Computed values

formula	symmetry	case	method	remark	result
InNi2Sn4Y4	P-1	neutral In interstitial, relative to the pure elements, supercell of 33 atoms	r²SCAN	-	E_form 1.67 eV
4H-BaCrO3	-	neutral vacancy on the Cr sublattice, relative to the pure elements, supercell of 40 atoms	HSE	not the ground state; doubtful: it includes the strain energy of another functional's geometry	E_form 6.70 eV
SrPdTe	I41md	(110) surface, 4.7 Å film	optB88-vdW	-	ionisation energy 3.96 eV
Sb4Te3	R-3m	Pd dopant on a Sb site (6-fold site), 1 out of 16	mBEEF	doubtful: it includes the strain energy of another functional's geometry	energy of substitution -0.25 eV
AuPdSb2Sn6	-	(100)-oriented film, thickness t ≈ 12 Å (ordered-cell indices)	LDA	-	vacuum work function 4.44 eV
CsPdRbS2(100)	Imm2	11.0 Å slab	PET-MAD-S 1.6 (machine-learned potential)	-	surface energy σ 0.72 J/m^2
BaPt2As2	I4/mmm	-	HSE	-	calculated band gap 0.00 eV
WZ AsIn	-	Ag dopant on an In site, 1 out of 18	r²SCAN	-	unit-cell parameter a 4.288 Å; lattice parameter c 7.101 Å; average distance from the dopant site to its 4 nearest neighbors 2.566 Å; lattice volume change on a per-atom basis -0.727 %